First-principles data

| formula | case | method | remark | shortest distance from the molecule's S to the surface's Ga [Å] | shortest distance from the molecule's H to the surface's O [Å] | net Bader charge of the adsorbed molecule [e] |
|---|---|---|---|---|---|---|
| a-InGaZnO4 slab with 6.9 surface OH per nm² | butanethiol adsorbed, simulation cell cross-section 1.16 nm² | r²SCAN+rVV10 | one patch of a glass that a learned potential made; the slab has a lower form | 2.69 | 1.97 | 0.09 |